First-principles data

Sr2Mn(BO3)2 (space group C2/m) by r2SCAN+U → largest spin moment within a sphere 4.25 μB
B2 TmIr by DFT (r2SCAN) → nearest neighbours (Tm–Ir) 2.90 Å
FrCl5 (space group C2/m) by r2SCAN with spin–orbit coupling → valence spin splitting 0.00 meV, valence spin splitting coefficient α 0.00 eV Å, conduction spin splitting 0.00 meV, conduction spin splitting coefficient α 0.00 eV Å
Pt5ZnGe (space group P4/mmm) by DFT (r2SCAN) → calculated band gap 0.00 eV
URuB4 (space group Cmmm) by DFT (r2SCAN) → field gradient Vzz (Ru) 2.18 ×10²¹ V/m², field gradient's asymmetry (Ru) 0.62, quadrupole coupling size (Ru) 24.3 MHz, highest NQR line (Ru) 6.83 MHz
BaHf(AsO4)2 (space group C2/m) by hybrid DFT (HSE06) → calculated band gap 6.10 eV
Mg17Al11Ge (space group Cm) by DFT (r2SCAN) → elastic constant (C11) 101 GPa, elastic constant (C12) 30.5 GPa, elastic constant (C13) 29.4 GPa, elastic constant (C22) 87.6 GPa, elastic constant (C23) 44.4 GPa, elastic constant (C33) 90.1 GPa
PrAu2Al2 (space group P4/nmm) by DFT (r2SCAN) → absorption of a small sphere in water (400 to 700 nm) 22 μm²/μm³, absorption of a small sphere in water (700 to 1350 nm) 5.7 μm²/μm³